Simulation summary

rev-vdW-DF2 predicts that dissociation of adsorbed B2 into 2 adsorbed B atoms on Ru(0001) (remark: this method missed its lab check) has an activation energy (E$_a$) relative to the adsorbed reactant state of 0.66 eV.